- GaAlIn3BP6 [Cm]: DFT-r2SCAN (remark: doubtful: the cell and its end members may not have kept one structure) formation energy referenced to the Cm phases of GaAl₄BP₆ and GaIn₄BP₆ -16.80 meV/atom